r2SCAN predicts that BaCaCuGe2Si in Fmmm has a cell volume per atom of 23.8 Å^3/atom.